{"compound": "InCd₂Co₆Sc₃", "space_group": "C2/m", "method": "rev-vdW-DF2", "density of electronic states g(E) within roughly 0.4 eV on either side of the Fermi level [states/eV per atom]": 1.055, "spin polarization P close to the Fermi level [%]": -14.05, "maximum local spin moment [μB]": 0.172}